First-principles data

NbSeTe, freestanding sheet, double layer, interlayer rotation 180°, Se at the Te top site by SCAN => electronic density of states near the Fermi level (within about 0.2 eV) 0.971 states/eV per atom
TaS2, freestanding sheet, bilayer, parallel stacking, S over S by r2SCAN+D3(BJ) => electronic density of states near the Fermi level (within about 0.2 eV) 0.510 states/eV per atom, binding energy per unit area between the two layers 0.302 J m⁻²
PtClBr, freestanding sheet, bilayer, parallel stacking, Br over Br by DFT-LDA => electronic density of states near the Fermi level (within about 0.2 eV) 1.803 states/eV per atom
MgSiS3, sheet, two layers, parallel, S over a deeper S by DFT-LDA => electronic density of states near the Fermi level (within about 0.2 eV) 0.324 states/eV per atom
NbSSe, sheet, two layers, turned 180°, Se over S by rSCAN => electronic density of states near the Fermi level (within about 0.2 eV) 0.881 states/eV per atom
PbGeSe2Te, freestanding sheet, parallel bilayer, Se-on-Te stacking by rVV10 => electronic density of states near the Fermi level (within about 0.2 eV) 0.719 states/eV per atom, binding energy per unit area between the two layers 0.576 J m⁻²
NbS2, freestanding sheet, untwisted bilayer, S over a subsurface S site of the other layer by GGA-PBE => electronic density of states near the Fermi level (within about 0.2 eV) 0.575 states/eV per atom
SnSTe, sheet, two layers, turned 180°, Te over S by DFT-LDA => electronic density of states near the Fermi level (within about 0.2 eV) 0.390 states/eV per atom
Ta2SiS2, freestanding sheet, 180°-twisted bilayer, S-on-S stacking by r2SCAN meta-GGA => electronic density of states near the Fermi level (within about 0.2 eV) 0.315 states/eV per atom
TaSTe, freestanding sheet, double layer, interlayer rotation 180°, S at the Te top site by GGA-PBEsol => electronic density of states near the Fermi level (within about 0.2 eV) 0.769 states/eV per atom
InPN2, sheet by DFT-LDA => electronic density of states near the Fermi level (within about 0.2 eV) 0.234 states/eV per atom
MnS2, freestanding sheet, 180°-twisted bilayer, S-on-S stacking by DFT-LDA => electronic density of states near the Fermi level (within about 0.2 eV) 0.489 states/eV per atom, spin polarization around the Fermi energy -20.37 %, largest atomic spin magnetic moment 2.621 Bohr magnetons
SbGaSe2Te, freestanding sheet, 180°-twisted bilayer, Se-on-Se stacking by DFT-LDA => electronic density of states near the Fermi level (within about 0.2 eV) 0.160 states/eV per atom
HfSeTe, freestanding sheet by optB88-vdW => electronic density of states near the Fermi level (within about 0.2 eV) 0.214 states/eV per atom
VSSe, freestanding sheet by revPBE (remark: doubtful) => electronic density of states near the Fermi level (within about 0.2 eV) 0.865 states/eV per atom
VS2, sheet, two layers, turned 180°, S over S by DFT-LDA => electronic density of states near the Fermi level (within about 0.2 eV) 0.962 states/eV per atom, largest atomic spin magnetic moment 0.000 Bohr magnetons
VTe2, freestanding sheet, parallel-stacked bilayer with Te in the hollow position by DFT-LDA (remark: doubtful) => electronic density of states near the Fermi level (within about 0.2 eV) 0.763 states/eV per atom, spin polarization around the Fermi energy -7.10 %
Ce2TeI2, freestanding sheet, 180°-twisted bilayer, I-on-I stacking by PBE+D3(BJ) => electronic density of states near the Fermi level (within about 0.2 eV) 2.596 states/eV per atom, spin polarization around the Fermi energy 80.83 %, largest atomic spin magnetic moment 1.035 Bohr magnetons, binding energy per unit area between the two layers 0.176 J m⁻²
TaSe2, sheet, two layers, parallel, Se over Se by DFT-LDA => electronic density of states near the Fermi level (within about 0.2 eV) 0.816 states/eV per atom
SnSeTe, freestanding sheet, bilayer, parallel stacking, Te over Te by GGA-PBE => electronic density of states near the Fermi level (within about 0.2 eV) 0.292 states/eV per atom
FeBr2, freestanding sheet by rev-vdW-DF2 => electronic density of states near the Fermi level (within about 0.2 eV) 0.953 states/eV per atom, spin polarization around the Fermi energy -100 %, largest atomic spin magnetic moment 3.452 Bohr magnetons
TaSSe, freestanding sheet, double layer, interlayer rotation 180°, Se at the S top site by r2SCAN meta-GGA => electronic density of states near the Fermi level (within about 0.2 eV) 0.766 states/eV per atom
TiSeTe, freestanding sheet by LDA (VWN) => electronic density of states near the Fermi level (within about 0.2 eV) 0.463 states/eV per atom
ZrSeTe, freestanding sheet, double layer, interlayer rotation 180°, Se at the Te top site by rSCAN => electronic density of states near the Fermi level (within about 0.2 eV) 0.185 states/eV per atom